First-principles data

With r²SCAN, we obtain for B1 N1 (P63mc, No. 186) (B4 structure, tensile axis ∥ [0001], uniaxial stress state) a strain energy (at 12.5% tensile strain) of 171.0 meV/atom.

Calculations on Al1 Co1 (Pm-3m, No. 221) (under equibiaxial tensile strain in the (100) plane, relaxed along the normal) with r²SCAN (remark: run without spin, though a magnetic state lies lower at the highest stress; past the first instability in r2SCAN) yield a strain energy (at 6% biaxial strain) of 87.2 meV/atom, a strain energy (at 8% biaxial strain) of 149.0 meV/atom, a strain energy (at 10% biaxial strain) of 223.2 meV/atom, a strain energy (at 12% biaxial strain) of 307.9 meV/atom, a strain energy (at 14% biaxial strain) of 401.4 meV/atom and a strain energy (at 16% biaxial strain) of 502.2 meV/atom.

With r²SCAN, we obtain for Al3 Ni2 (P-3m1, No. 164) (D513, (10-11) plane sheared toward [-12-10], other stresses relaxed) (remark: the indices depend on the axes' setting, which may be turned 180° about c from the usual one) a strain energy (at 21% shear strain) of 158.7 meV/atom, a strain energy (at 24.5% shear strain) of 207.0 meV/atom, a strain energy (at 28% shear strain) of 256.3 meV/atom, a strain energy (at 29.8% shear strain) of 280.5 meV/atom and a strain energy (at 31.5% shear strain) of 303.3 meV/atom.

With r²SCAN, we obtain for an ordered alloy formed by replacing 1 out of every 16 W atoms with Ta in W (Im-3m, No. 229) (W15Ta (Pm-3m), neutral cell, [100] uniaxial tension with lateral and shear stresses relaxed) a strain energy (at 15% tensile strain) of 311.6 meV/atom, a strain energy (at 17.5% tensile strain) of 385.7 meV/atom, a strain energy (at 18.8% tensile strain) of 422.0 meV/atom and a strain energy (at 20% tensile strain) of 457.2 meV/atom.